First-principles data

ordered Sb3Te0.5Se1.5 (Pm) by CHGNet 0.3.0 (machine-learned potential) => volume 30.9 A^3/atom
Na2CdSiSe4 (I-42m) by DD-r2SCANH => calculated E_g^dir 3.180 eV, 50th-percentile optical transition energy 7.381 eV
TaCu3 (Pmmn) by PBEsol => volume 12.9 A^3/atom
TiSnPt10P2 (I4/mmm) by LAK (remark: doubtful: it includes the strain energy of another functional's geometry) => ΔE_f -0.52 eV/atom
PbTi3O7 (P21/m), -3% uniaxial strain along [010] by GFN1-xTB (tight binding) => E(ε) − E(0) 6.158 meV/atom, uniaxial stress σ (positive in tension) -6.236 GPa
ordered In2P0.5Sb0.5Bi (I-4) by PBEsol => R(589 nm) 41.50 %, n(589 nm) 3.532, extinction coefficient k at 589 nm 1.901, n(193 nm) 0.723, extinction coefficient k at 193 nm 1.996
TiNbCo5Ni (Pmm2) by LDA (remark: doubtful) => volume 11.0 A^3/atom
ordered Hf0.5Zr0.5N (R-3m) by optB88-vdW (remark: doubtful: it includes the strain energy of another functional's geometry) => E − E(P-6m2) -51.89 meV/atom
Tl2SCl4Br2 (I4/mmm) by LDA (remark: doubtful) => hole effective mass m_h* harmonically averaged over directions 0.803 m_e
Hf2O3 (C2/m), -1.5% uniaxial strain along [010] by PET-OMAD-S (machine-learned potential) => E(ε) − E(0) 2.048 meV/atom, uniaxial stress σ (positive in tension) -3.429 GPa
NbAl4 (I4/m) by r²SCAN => volume 16.0 A^3/atom
Sc2BiSbSe6 (Cm), +3% shear deformation between [001] and [010] by r2SCAN+D3(BJ) => E(ε) − E(0) 2.348 meV/atom, τ 0.966 GPa
Sc5SiTe4 (I4/m) by PBEsol => second-order elastic constant C33 178.5 GPa, second-order elastic constant C44 26.99 GPa, VRH Poisson's ratio 0.270, aggregate compressional wave velocity V_P 4.723 km s⁻¹, v_t (polycrystal) 2.651 km s⁻¹, θ_D from the mean sound velocity 306.3 K
TaIrCu4 (F-43m) by SCAN+rVV10 => volume 12.2 A^3/atom
C26H18Se2 (P-1), P = 0.5 GPa by LDA (remark: doubtful) => m_e* 9.24 m_e
Hf2ZrSe4Te2 (P-3m1) by rev-vdW-DF2 => volume 26.7 A^3/atom
CrMnPt6 (P4/mmm) by WC => magnetization M 0.85 μB/atom
PdNb2Se6, free-standing 2D crystal, in the PdNb2S6 lattice by PBEsol => average DOS within approximately ±0.2 eV of the Fermi level 0.208 states/eV per atom
SnPSe (Pnna) by rev-vdW-DF2 => hole effective mass m_h* harmonically averaged over directions 0.451 m_e
MgLa3O (Pmmm) by HISS (remark: without LO-TO splitting) => maximum zone-center phonon frequency (no LO-TO splitting) 306 cm-1
Ti4CoPd (P4/mmm) by MACE-MPA-0 (machine-learned potential) => volume 15.2 A^3/atom
BaSrScFeO6 (F-43m) by SevenNet-0 (machine-learned potential) (remark: not the ground state; without LO-TO splitting) => maximum zone-center phonon frequency (no LO-TO splitting) 676 cm-1
NbNO2F6 (C2/m), P = 0.5 GPa by HSE06+BSE => binding energy of the lowest Q = 0 exciton 3.080 eV, lowest optically allowed excitonic transition energy 4.265 eV, n at 589 nm including e–h interaction 1.654
WC-type ZrTe, +3% uniaxial strain parallel to [1-100] by WC => Fermi velocity averaged over the Fermi surface 2.602 10⁵ m/s, E(ε) − E(0) 5.941 meV/atom, uniaxial stress σ (positive in tension) 2.795 GPa